Computed values

Q: What does r2SCAN+rVV10 give for Li2AgBiSe3 (Cc)?
A: The ΔEf is -0.74 eV/atom.

Task: estimate the r2SCAN+rVV10 result for SrNb6O (P4/nmm).
Answer: theoretical density 7.69 g/cm^3, formation energy with respect to competing phases 169 meV per atom, E_coh per atom 6.27 eV/atom and D(EF) 1.12 per eV per atom